Simulation summary

crystal & case & functional & remark & average O-Ge back-bond ICOHP before surface modification (bonds that stay intact, surface O that receives 1 added H) [eV] & post-modification mean ICOHP of surviving back bonds to Ge at surface O bonded to 1 added H [eV] \\
\hline
HBr-adsorbed rutile GeO$_{2}$(110) (surface density 8.4 HBr nm⁻², no preadsorbed species) & 1.07 nm² cell & r2SCAN+rVV10 & a rebuilt layer, which a real surface needn't reach; from a provisional projection; sensitive to the slab's thickness & -5.88 & -4.99 \\